First-principles data

HISS run on O vacancy in the interfacial region of orthorhombic HfO2(100) on amorphous Al2O3, 5.9 Å on the HfO2 (orthorhombic) side of interface 1, site bonded to 3 hafnium atoms (remark: one site in one model; the same calculation in HSE06 missed its lab check) finished: ε(0/-2) above the valence band of orthorhombic-phase HfO2 = 5.99 eV
TASK run on O vacancy in the interfacial region of orthorhombic HfO2(100) on amorphous SiO2, interface 2 + 0.3 Å into o-HfO2, 2 hafnium + 1 silicon neighbours (remark: one site in one model; a metastable level in HSE06; a nearby site is lower; a lower state of another sort isn't counted; the same calculation in HSE06 missed its lab check) finished: ε(+1/0) above the valence band of orthorhombic-phase HfO2 = 1.99 eV